Calculated properties

With r²SCAN+U, we obtain for La3MoO7 (space group Pmn21, orthorhombic) an electron effective mass along the b axis of 2.1 m₀, an electron effective mass along c of 20 m₀ and an effective electron mass in the a direction of 22 m₀.

With r²SCAN+rVV10, we obtain for Rb3Tl3AgCl8 (space group C2/m, monoclinic) an electron effective mass along the b axis of 24 m₀.

Calculations on C3H7N3O4S (space group P21/c, monoclinic) with r²SCAN+rVV10 yield an electron mass 8° off the a-axis of 2.4 m₀, an electron effective mass at 8° from the normal to the ab plane of 5.2 m₀ and an electron effective mass along the b axis of 7.1 m₀.

With r²SCAN+rVV10, we obtain for SrAs4 (space group P41212) an ab-plane effective electron mass of 0.88 m₀ and an electron effective mass along c of 0.55 m₀.

Calculations on C9H10 (space group P21/c, monoclinic) with r²SCAN+rVV10 yield an electron effective mass along c of 1.5 m₀, a conduction-band effective mass along the bc-plane normal of 2.6 m₀ and an electron effective mass along the b axis of 5.8 m₀.

Calculations on HfAs8O18 (space group C2/c) with DFT-r2SCAN yield an electron effective mass along the b axis of 0.88 m₀, an electron effective mass along c of 2.7 m₀ and a conduction-band effective mass along the bc-plane normal of 48 m₀.

Calculations on SrZrO3 (space group C2/m, monoclinic) with DFT-r2SCAN yield an electron mass 5° off the a-axis of 0.43 m₀, an electron effective mass along the b axis of 0.61 m₀ and an electron effective mass at 5° from the normal to the ab plane of 0.62 m₀.

With r²SCAN+rVV10, we obtain for Sn2Se3 (space group Pnma, orthorhombic) an electron effective mass along c of 0.31 m₀, an effective electron mass in the a direction of 0.86 m₀ and an electron effective mass along the b axis of 1.0 m₀.

With r²SCAN+U, we obtain for CoReO4 (space group Cmmm, orthorhombic) an electron effective mass along c of 0.53 m₀, an electron effective mass along the b axis of 1.7 m₀ and an effective electron mass in the a direction of 5.0 m₀.

Calculations on Tl3CeY2Se6 (space group C2/m, monoclinic) with r²SCAN+rVV10 yield a me* (4° from a*) of 5.3 m₀, an electron effective mass me* at 4° from c of 7.5 m₀ and an electron effective mass along the b axis of 9.7 m₀.

With DFT-r2SCAN, we obtain for SrAgScSe3 (space group C2/m, monoclinic) an electron effective mass along the b axis of 0.41 m₀, an electron effective mass along c of 0.51 m₀ and a conduction-band effective mass along the bc-plane normal of 1.3 m₀.

Calculations on YBiO2Se (space group P21/m, monoclinic) with DFT-r2SCAN yield a me* at 9° from [10−1] of 0.48 m₀, an electron effective mass along the b axis of 0.54 m₀ and a me* at 19° from [101] of 1.3 m₀.

Calculations on AuGaSe2 (space group I-42m, tetragonal) with r²SCAN+rVV10 yield an ab-plane effective electron mass of 0.48 m₀ and an electron effective mass along c of 0.61 m₀.

With r²SCAN+rVV10, we obtain for BaY2Te4 (space group Cmcm, orthorhombic) an effective electron mass in the a direction of 0.24 m₀, an electron effective mass along the b axis of 0.60 m₀ and an electron effective mass along c of 0.96 m₀.

With r²SCAN+rVV10, we obtain for RbK2UTe4 (space group P2/m, monoclinic) an electron effective mass along the b axis of 1.2 m₀ and a me* at 5° from [101] of 45 m₀.

With r²SCAN+rVV10, we obtain for KCuSe (space group Cmcm) an electron effective mass along c of 0.15 m₀, an electron effective mass along the b axis of 1.5 m₀ and an effective electron mass in the a direction of 1.6 m₀.